First-principles data

PET-OMAD-S+D3(BJ) (machine-learned potential) predicts that ordered In0.5Ga0.5Se (space group P-3m1, trigonal) (-2.4% (0001) biaxial strain) has an E_strain of 9.543 meV/atom and a ⟨σ∥⟩ (tension positive) of -2.648 GPa. PBEsol gives Mg4As2S (space group P-6m2, hexagonal) (remark: doubtful) an average electronic part of the relative permittivity of 7.240 and a polarization-averaged long-wavelength refractive index of 2.691. BLYP gives a sheet of CuF2 an IP of 7.63 eV. LDA predicts that Sr2CP2Cl2 (space group C2/m, monoclinic) has a hole effective mass (harmonic mean over directions) of 0.722 m0.